Calculated properties

Calculations on HfV2MoO6 (R3) with PBEsol yield a formation enthalpy of -2.40 eV per atom.

Calculations on Sr3Zn2Sn4 (C2/m) with BEEF-vdW (remark: doubtful: it includes the strain energy of another functional's geometry) yield a formation enthalpy of -0.49 eV per atom.

Calculations on Sc6InN7 (I4/mmm) with r2SCAN+D3(BJ) yield a formation enthalpy of -1.94 eV per atom.

Calculations on Ti12Ir2CuNi (Fm-3) with MACE-MPA-0 (machine-learned potential) yield a formation enthalpy of -0.35 eV per atom.

Calculations on Pt3NiO8 (R-3m) with r2SCAN+rVV10 yield a formation enthalpy of -0.66 eV per atom.

Calculations on SnSi3S6 (R3) with r2SCAN+rVV10 yield a formation enthalpy of -0.43 eV per atom.

Calculations on zinc silicon diarsenide (ZnSiAs2) (Ama2) with PBEsol yield a formation enthalpy of -0.11 eV per atom. Measurements on ZnSiAs2 (I-42d) find a formation enthalpy of -92.9 kJ/mol.

With BEEF-vdW, we obtain for Mg4Bi3 (I-43d) a formation enthalpy of -0.11 eV per atom.

With rMS-RPBEl, we obtain for RuRh4Pt4 (I4/mmm) (remark: doubtful: it includes the strain energy of another functional's geometry) a formation enthalpy of -0.04 eV per atom.

With r2SCAN, we obtain for BaLaGe2 (Cmcm) a formation enthalpy of -0.81 eV per atom.

With r2SCAN+D4, we obtain for SrIn2I4 (C2/m) a formation enthalpy of -1.31 eV per atom.

Calculations on CaGeO3 wollastonite (P-1) with LDA (remark: doubtful: it includes the strain energy of another functional's geometry) yield a formation enthalpy of -2.62 eV per atom. As measured, it has a formation enthalpy of -1285.3 kJ/mol, or -2.6642 eV/atom (triclinic, 298 K).

Calculations on Rh3Ga (Pmmn) with r2SCAN yield a formation enthalpy of -0.31 eV per atom.

Calculations on La3Ni4InGa (Cm) with PBEsol yield a formation enthalpy of -0.44 eV per atom.

With HSE06, we obtain for SrPbScBiO6 (R3) a formation enthalpy of -2.08 eV per atom.

Calculations on NbMoAs4 (P2/m) with rSCAN (remark: doubtful: it includes the strain energy of another functional's geometry) yield a formation enthalpy of -0.44 eV per atom.